Simulation summary

| formula | symmetry | case | method | result |
|---|---|---|---|---|
| KAg<sub>3</sub>S<sub>2</sub> | P-3m1, no. 164 | element: K | r2SCAN, harmonic | lowest optical phonon at Γ (negative if imaginary) by r2SCAN 47 cm⁻¹; highest phonon at Γ without the LO shift by r2SCAN 353 cm⁻¹; lowest phonon among the waves that double the cell (negative if imaginary) by r2SCAN 24 cm⁻¹; most imaginary phonon (negative, or 0 if there is none) by r2SCAN 0 cm⁻¹; top of the phonon spectrum by r2SCAN 365 cm⁻¹; mean phonon frequency by r2SCAN 137 cm⁻¹ |
| ordered Ba<sub>0.75</sub>Sr<sub>0.25</sub>Sn<sub>0.75</sub>Si<sub>0.25</sub> | Amm2, no. 38 | - | r2SCAN meta-GGA | net moment 0.00 μB/atom |
| Ga<sub>4</sub>Al<sub>2</sub>O<sub>9</sub> | C2/m, no. 12 | - | r2SCAN, averaged at 300 K | mean hole mass 5.60 mₑ |
| AcIrIn<sub>5</sub> | P4/mmm, no. 123 | - | DFT (PBEsol) | logarithmic mean energy of the phonons that couple 9.4 meV; product of λ and the phonons' mean square energy 39 meV² |